aqueous-phase scission of the indium–nitrogen bond in In(OH)2(H2O)-NH2 (a molecular model for InN) by HBr, route starting with metal binding of the new group, in 1 M pre-associated etchant with 3 extra explicit solvent waters; LC-ωPBE-D3(BJ)/SMD//B3LYP-D4 (remark: this method missed its lab check; includes the metal's uptake of water; the metal may hold too few waters); Gibbs energy of the reactant complex relative to the separated reactants (25 °C): -56.5 kJ/mol; Gibbs energy of the intermediate relative to the separated reactants (with the bond whole and a new group other than water on the metal, 25 °C): -70.2 kJ/mol; Gibbs energy of the product complex relative to the separated reactants (25 °C): -51.6 kJ/mol